compound; space group; case; theory; calculated minimum vertical band gap [eV]
GeRb2Se4Zn; P4/nbm, no. 125; -; r2SCAN meta-GGA; 1.838
AlCoLiNb; F-43m, no. 216; -0.8% uniaxial strain along [110]; r2SCAN meta-GGA; 1.210
CaCs2Mn2Te4; C2/m, no. 12; +2.4% biaxial strain in the (010) plane; vdW-DF-cx; 1.429
HgMg2Se2Te; Cm, no. 8; -; TPSSh; 1.853